First-principles data

transition-state theory on r²SCAN+rVV10 predicts that bis(ethylcyclopentadienyl)ruthenium adsorbed on hydroxylated monoclinic HfO2(-111), with 2.3 terminal OH and 2.3 bridging OH per nm² (1.31 nm² cell, gas at 10 Pa) (remark: not checked against measurements) has a log₁₀ of the equilibrium fractional surface coverage of the undissociated molecule at 250 °C, reactions excluded of -3.6.
transition-state theory on ωB97M-V//r²SCAN+rVV10 gives (cyclopentadienyl)tris(dimethylamido)hafnium adsorbed on (101) surface of α-cristobalite SiO₂ at a coverage of 4.9 NH₂ nm⁻² (1.63 nm² supercell, gas pressure 10 Pa) (remark: not checked against measurements; the slab has a lower form; the surface is metastable, as it has a lower form) a log₁₀ of the equilibrium fractional surface coverage of the undissociated molecule at 250 °C, reactions excluded of -6.5.
transition-state theory on rev-vdW-DF2//r²SCAN+rVV10 gives bis(ethylcyclopentadienyl)ruthenium adsorbed on a full inhibitor layer of (dimethylamino)dimethyl(octyl)silane (bound by SiMe2(nOct)(NMe2) → SiC12H28N* + ½ H2; 1.9 per nm²) on bare (0001) face of ruthenium (1.57 nm² supercell, gas pressure 10 Pa) (remark: not checked against measurements; the inhibitors move aside, over an unknown barrier; with estimated vibrations) a log₁₀ of the equilibrium fractional surface coverage of the undissociated molecule at 250 °C, reactions excluded of -5.9.
transition-state theory on rev-vdW-DF2//r²SCAN+rVV10 gives bis(ethylcyclopentadienyl)ruthenium adsorbed on a full inhibitor layer of acetone (bound by acetone → C3H5O* + ½ H2; 3.4 per nm²) on TiN (100), bare (1.78 nm² supercell, gas pressure 10 Pa) (remark: not checked against measurements; with estimated vibrations) a log₁₀ of the equilibrium fractional surface coverage of the undissociated molecule at 250 °C, reactions excluded of -9.3.